silicon oxidation by aqueous H2O2 in the cluster approximation (Si-Si bond of SiHF2-SiH3), 3 additional explicit water molecules, 1 M etchant, stepwise oxidation
functional: ωB97M-V/C-PCM//B3LYP-D4
remark: this method missed its lab check
Gibbs energy of the reactant complex relative to the separated reactants (25 °C): 24.7 kJ/mol
Gibbs energy of the first transition state relative to the separated reactants (Si-O forms and H transfer, 25 °C): 39.6 kJ/mol
Gibbs energy of the intermediate relative to the separated reactants (adduct, 25 °C): 41.0 kJ/mol
Gibbs energy of the second transition state relative to the separated reactants (Si-O forms, Si-Si breaks, O-O breaks and H transfer, 25 °C): 70.4 kJ/mol
Gibbs energy of the product complex relative to the separated reactants (25 °C): -511.2 kJ/mol

the aqueous cleavage of the Ga-O bond of Ga(OH)F(H2O)-OGa(OH)2(H2O) (a cluster model of Ga2O3) by HCl, 3 further explicit waters, etchant at 1 mol/L, its parts already together, a path on which the metal first binds the new group
functional: LC-ωPBE-D3(BJ)/SMD//B3LYP-D4
remark: this method missed its lab check; includes the metal's uptake of water; the metal may hold too few waters; forms with a further bridge, which can be much lower, were left out
Gibbs energy of the reactant complex relative to the separated reactants (25 °C): -33.8 kJ/mol
Gibbs energy of the first transition state relative to the separated reactants (Ga-Cl forms, 25 °C): -9.7 kJ/mol
Gibbs energy of the intermediate relative to the separated reactants (with the bond whole and a new group other than water on the metal, 25 °C): -49.4 kJ/mol
Gibbs energy of the second transition state relative to the separated reactants (Ga-O breaks, 25 °C): -5.2 kJ/mol
Gibbs energy of the product complex relative to the separated reactants (25 °C): -31.9 kJ/mol

the aqueous cleavage of the Si-O bond of Si(OSiH3)3-OH (a cluster model of SiO2) by H2PO4⁻, 3 further explicit waters, etchant at 1 mol/L, associative path
functional: ωB97M-V/SMD//B3LYP-D4
remark: this method missed its lab check
Gibbs energy of the reactant complex relative to the separated reactants (25 °C): 13.7 kJ/mol
Gibbs energy of the first transition state relative to the separated reactants (Si-O forms, 25 °C): 44.6 kJ/mol
Gibbs energy of the intermediate relative to the separated reactants (adduct, 25 °C): 33.2 kJ/mol
Gibbs energy of the second transition state relative to the separated reactants (Si-O breaks and H transfer, 25 °C): 52.1 kJ/mol
Gibbs energy of the product complex relative to the separated reactants (25 °C): 11.6 kJ/mol

aqueous cleavage of the Si-Si bond of SiH(OH)-SiH2 in the ring SiH(OH)(SiH2)4 (a cluster model of amorphous silicon) by F⁻, associative pathway, 3 additional explicit waters, etchant concentration 1 mol/L
functional: ωB97M-V/C-PCM//B3LYP-D4
remark: this method missed its lab check
Gibbs energy of the reactant complex relative to the separated reactants (25 °C): 15.4 kJ/mol
Gibbs energy of the first transition state relative to the separated reactants (Si-F forms, 25 °C): 31.5 kJ/mol
Gibbs energy of the first intermediate relative to the separated reactants (adduct, 25 °C): 22.0 kJ/mol
Gibbs energy of the second transition state relative to the separated reactants (Si-Si breaks, 25 °C): 28.3 kJ/mol
Gibbs energy of the second intermediate relative to the separated reactants (with the bond broken and a new group on the center, 25 °C): 15.0 kJ/mol
Gibbs energy of the third transition state relative to the separated reactants (H transfer, 25 °C): 18.9 kJ/mol

the aqueous cleavage of the B-O bond of BF2-OSi(OH)3 (a cluster model of borosilicate glass) by HF with H3O⁺, 3 further explicit waters, etchant at 1 mol/L, its parts already together, associative path
functional: PBE0-D3(BJ)/SMD//B3LYP-D4
remark: this method missed its lab check
Gibbs energy of the reactant complex relative to the separated reactants (25 °C): 18.5 kJ/mol
Gibbs energy of the first transition state relative to the separated reactants (B-F forms and H transfer, 25 °C): 26.2 kJ/mol
Gibbs energy of the first intermediate relative to the separated reactants (adduct, 25 °C): -24.2 kJ/mol
Gibbs energy of the second transition state relative to the separated reactants (H transfer, 25 °C): -17.9 kJ/mol
Gibbs energy of the second intermediate relative to the separated reactants (adduct, 25 °C): -18.5 kJ/mol
Gibbs energy of the product complex relative to the separated reactants (25 °C): -23.1 kJ/mol

the aqueous oxidation of the Si-Si bond of SiF2-Si on an edge of a ten-atom cage cut from silicon and capped with H, as on a (100) face (a cluster model of silicon) by H2O2, 3 further explicit waters, etchant at 1 mol/L, multistep oxidation
functional: ωB97M-V/SMD//B3LYP-D4
remark: this method missed its lab check
Gibbs energy of the reactant complex relative to the separated reactants (25 °C): 28.5 kJ/mol
Gibbs energy of the intermediate relative to the separated reactants (adduct, 25 °C): 36.1 kJ/mol
Gibbs energy of the second transition state relative to the separated reactants (Si-O forms, Si-Si breaks, O-O breaks and H transfer, 25 °C): 57.7 kJ/mol
Gibbs energy of the product complex relative to the separated reactants (25 °C): -494.6 kJ/mol

oxidation of the Si–H bond in the silicon cluster model Si(SiH3)2(OH)–H by HO2⁻ in aqueous solution, 3 additional explicit water molecules, 1 M etchant, stepwise oxidation
functional: r2SCAN-D4/SMD//B3LYP-D4
remark: this method missed its lab check
Gibbs energy of the reactant complex relative to the separated reactants (25 °C): -18.5 kJ/mol
Gibbs energy of the first transition state relative to the separated reactants (Si-O forms, 25 °C): 13.3 kJ/mol
Gibbs energy of the intermediate relative to the separated reactants (adduct, 25 °C): 3.7 kJ/mol
Gibbs energy of the second transition state relative to the separated reactants (H-O forms, Si-H breaks, O-O breaks and H transfer, 25 °C): 6.5 kJ/mol
Gibbs energy of the product complex relative to the separated reactants (25 °C): -446.2 kJ/mol

hydrolytic cleavage of the indium–nitrogen bond of the InN model compound InCl2(H2O)-NH2 by H3O⁺ in aqueous acid, hydrolysis reaction, 3 additional explicit waters, etchant concentration 1 mol/L
functional: LC-ωPBE-D3(BJ)/SMD//B3LYP-D4
remark: this method missed its lab check; includes the metal's uptake of water; the metal may hold too few waters
Gibbs energy of the reactant complex relative to the separated reactants (25 °C): -30.1 kJ/mol
Gibbs energy of the transition state relative to the separated reactants (In-N breaks and H transfer, 25 °C): 33.4 kJ/mol
Gibbs energy of the product complex relative to the separated reactants (25 °C): -8.1 kJ/mol

aqueous Nb-O scission with HCl as the etching species (NbO(OH)2-ONbO(OH)2 cluster for Nb2O5), 3 extra explicit H2O, [preassociated etchant] = 1 M, via initial coordination of the entering group to the metal
functional: ωB97M-V/SMD//B3LYP-D4
remark: this method missed its lab check; includes the metal's uptake of water; the metal may hold too few waters; forms with a further bridge, which can be much lower, were left out
Gibbs energy of the reactant complex relative to the separated reactants (25 °C): -38.7 kJ/mol
Gibbs energy of the first transition state relative to the separated reactants (Nb-Cl forms, 25 °C): -11.3 kJ/mol
Gibbs energy of the first intermediate relative to the separated reactants (with the bond whole and a new group other than water on the metal, 25 °C): -56.1 kJ/mol
Gibbs energy of the second transition state relative to the separated reactants (2 H transfers, 25 °C): -1.5 kJ/mol
Gibbs energy of the second intermediate relative to the separated reactants (with the bond whole and a new group other than water on the metal, 25 °C): -31.1 kJ/mol
Gibbs energy of the third transition state relative to the separated reactants (Nb-O breaks, 25 °C): 2.8 kJ/mol

aqueous cleavage of the Si-Si bond of SiH(OH)-SiH2 in the ring SiH(OH)(SiH2)3 (a cluster model of amorphous silicon) by OH⁻, associative pathway, 3 additional explicit waters, etchant concentration 1 mol/L
functional: DLPNO-CCSD(T)/CBS//B3LYP-D4 plus ωB97M-V/SMD solvation
remark: this method missed its lab check
Gibbs energy of the reactant complex relative to the separated reactants (25 °C): -21.8 kJ/mol
Gibbs energy of the first transition state relative to the separated reactants (Si-O forms, 25 °C): 35.9 kJ/mol
Gibbs energy of the first intermediate relative to the separated reactants (adduct, 25 °C): -6.2 kJ/mol
Gibbs energy of the second transition state relative to the separated reactants (Si-Si breaks, 25 °C): -4.1 kJ/mol
Gibbs energy of the second intermediate relative to the separated reactants (with the bond broken and a new group on the center, 25 °C): -57.5 kJ/mol
Gibbs energy of the third transition state relative to the separated reactants (2 H transfers, 25 °C): -34.1 kJ/mol

aqueous reaction in which the HO2⁻ anion oxidizes the silicon–germanium bond of the SiGe model cluster SiH2(OH)-Ge(GeH3)3, 3 additional explicit water molecules, 1 M etchant, stepwise oxidation
functional: LC-ωPBE-D3(BJ)/SMD//B3LYP-D4
remark: this method missed its lab check
Gibbs energy of the reactant complex relative to the separated reactants (25 °C): -4.6 kJ/mol
Gibbs energy of the first transition state relative to the separated reactants (Si-O forms, 25 °C): 26.7 kJ/mol
Gibbs energy of the intermediate relative to the separated reactants (adduct, 25 °C): 9.1 kJ/mol
Gibbs energy of the second transition state relative to the separated reactants (Ge-O forms, Si-Ge breaks, O-O breaks and H transfer, 25 °C): 42.2 kJ/mol
Gibbs energy of the product complex relative to the separated reactants (25 °C): -438.7 kJ/mol

the aqueous cleavage of the Zn-O bond of Zn(OH)(H2O)2-OZn(OH)(H2O)2 (a cluster model of an oxide of In, Ga, Zn or Sn, such as IGZO or ITO) by H3PO4, 3 further explicit waters, etchant at 1 mol/L, a path on which the metal first binds the new group
functional: PBE0-D3(BJ)/SMD//B3LYP-D4
remark: this method missed its lab check; includes the metal's uptake of water; the metal may hold too few waters; forms with a further bridge, which can be much lower, were left out
Gibbs energy of the reactant complex relative to the separated reactants (25 °C): -67.9 kJ/mol
Gibbs energy of the intermediate relative to the separated reactants (with the bond whole and a new group other than water on the metal, 25 °C): -82.2 kJ/mol
Gibbs energy of the second transition state relative to the separated reactants (Zn-O breaks, 25 °C): -60.5 kJ/mol
Gibbs energy of the product complex relative to the separated reactants (25 °C): -80.4 kJ/mol

Si nitride Si-N bond cleavage by HF + H3O⁺ (Si(NHSiH3)F2-NHSiH3 cluster, water as solvent), 3 additional explicit water molecules, 1 M preassociated etchant, associative pathway
functional: LC-ωPBE-D3(BJ)/SMD//B3LYP-D4
remark: this method missed its lab check
Gibbs energy of the reactant complex relative to the separated reactants (25 °C): 33.1 kJ/mol
Gibbs energy of the first intermediate relative to the separated reactants (adduct, 25 °C): 41.4 kJ/mol
Gibbs energy of the second intermediate relative to the separated reactants (adduct, 25 °C): -8.0 kJ/mol
Gibbs energy of the third transition state relative to the separated reactants (H transfer, 25 °C): 10.8 kJ/mol
Gibbs energy of the third intermediate relative to the separated reactants (adduct, 25 °C): -5.9 kJ/mol
Gibbs energy of the fourth intermediate relative to the separated reactants (adduct, 25 °C): -70.1 kJ/mol

aqueous cleavage of the Si-C bond of Si(OH)3-CH2SiH3 (a cluster model of SiC or SiCO) by water (helped by ethylenediamine), associative pathway, 3 additional explicit waters, etchant concentration 1 mol/L
functional: PBE0-D3(BJ)/SMD//B3LYP-D4
remark: this method missed its lab check
Gibbs energy of the reactant complex relative to the separated reactants (25 °C): -1.3 kJ/mol
Gibbs energy of the first transition state relative to the separated reactants (Si-O forms and H transfer, 25 °C): 62.0 kJ/mol
Gibbs energy of the intermediate relative to the separated reactants (adduct, 25 °C): 49.3 kJ/mol
Gibbs energy of the second transition state relative to the separated reactants (Si-C breaks and H transfer, 25 °C): 114.9 kJ/mol
Gibbs energy of the product complex relative to the separated reactants (25 °C): -74.1 kJ/mol

aqueous Si-Si cleavage reaction between HF and the Si(OH)3-SiH3 cluster model of silicon, associative pathway, 6 additional explicit waters, etchant concentration 1 mol/L
functional: LC-ωPBE-D3(BJ)/SMD//B3LYP-D4
remark: this method missed its lab check
Gibbs energy of the reactant complex relative to the separated reactants (25 °C): 19.8 kJ/mol
Gibbs energy of the first transition state relative to the separated reactants (Si-F forms, 25 °C): 61.9 kJ/mol
Gibbs energy of the intermediate relative to the separated reactants (adduct, 25 °C): 55.0 kJ/mol
Gibbs energy of the second transition state relative to the separated reactants (Si-Si breaks and H transfer, 25 °C): 93.1 kJ/mol
Gibbs energy of the product complex relative to the separated reactants (25 °C): -97.8 kJ/mol

the aqueous cleavage of the Ge-N bond of Ge(OH)3-NHGeH3 (a cluster model of germanium oxynitride) by acid hydrolysis with H3O⁺, 3 further explicit waters, etchant at 1 mol/L, associative path
functional: PBE0-D3(BJ)/SMD//B3LYP-D4
remark: this method missed its lab check
Gibbs energy of the reactant complex relative to the separated reactants (25 °C): -14.9 kJ/mol
Gibbs energy of the first transition state relative to the separated reactants (Ge-O forms, 25 °C): 4.1 kJ/mol
Gibbs energy of the first intermediate relative to the separated reactants (adduct, 25 °C): -8.9 kJ/mol
Gibbs energy of the second intermediate relative to the separated reactants (adduct, 25 °C): 5.9 kJ/mol
Gibbs energy of the third transition state relative to the separated reactants (Ge-N breaks and 2 H transfers, 25 °C): 28.6 kJ/mol
Gibbs energy of the product complex relative to the separated reactants (25 °C): -43.6 kJ/mol